C20H24Cl4N6Zn2 (space group P-1) was studied in r2SCAN+rVV10, where its VB1–VB2 splitting equals 0.01 eV.
SrSiO3 (space group Pna21) was studied in r2SCAN, where its VB1–VB2 splitting equals 0.00 eV.
Within r2SCAN, PbTiO4 (space group I41md) is found to have a VB1–VB2 splitting of 0.34 eV.
KNaBr2 (space group R-3m) was studied in r2SCAN+rVV10, where its VB1–VB2 splitting equals 0.00 eV.
Within r2SCAN+rVV10, NaBaTbBr6 (space group P-31c) is found to have a VB1–VB2 splitting of 0.00 eV.
Within r2SCAN, ZnInRhO4 (space group Imma) is found to have a VB1–VB2 splitting of 0.18 eV.
spinel Y2MgS4 was studied in r2SCAN, where its VB1–VB2 splitting equals 0.00 eV.
Within r2SCAN+rVV10, KAu3TiSe4 (space group P-43m) is found to have a VB1–VB2 splitting of 0.00 eV.
C20H14I2N4O2 (space group P-1) was studied in r2SCAN+rVV10, where its VB1–VB2 splitting equals 0.00 eV.
Within r2SCAN+rVV10, RbSn2BrCl4 (space group I4/mcm) is found to have a VB1–VB2 splitting of 0.00 eV.
cubic NaTaO3 (space group Pm-3m) was studied in r2SCAN, where its VB1–VB2 splitting equals 0.00 eV.
Within r2SCAN+rVV10, RbSbTe2 (space group R-3m) is found to have a VB1–VB2 splitting of 0.47 eV.